Computed values

r²SCAN run on Nb4CrFeB4 [P4/m] finished: formation energy per atom = -0.66 eV per atom
LDA run on orthorhombic cobalt monogermanide (CoGe) [Pnma] (remark: doubtful: it includes the strain energy of another functional's geometry) finished: formation energy per atom = -0.22 eV per atom
r²SCAN run on monoclinic gallium tantalate (GaTaO4) [C2/m] finished: formation energy per atom = -2.65 eV per atom
PET-MAD-S 1.6 (machine-learned potential) run on hexagonal HfPtAl [P-62m] finished: formation energy per atom = -1.12 eV per atom